Simulation summary

Within PBEsol, monoclinic Pd2Cu2Ag3 in Cm, No. 8 is found to have an atomic volume of 14.6 Å3/atom.

Within r²SCAN, the (11-20) surface of CoPtCu4 in P-3m1 (7.8 Å film) is found to have a work function of 4.52 eV.